Calculated properties

[WC] SrFe2ZrO6 (Pmn21) (remark: not the ground state): electronic DOS in a window of about ±0.4 eV centered on the Fermi energy = 0.573 states/eV per atom, spin polarization ratio near the Fermi energy = -57.13 %, largest local spin magnetic moment μ_spin = 2.842 μB
[BEEF-vdW] Sc3Ta2NbC6, (010) film, t_film ≈ 14 Å, surface ∥ parent {11-20}_hex, Hf replacing the outermost Sc: vacuum work function = 4.19 eV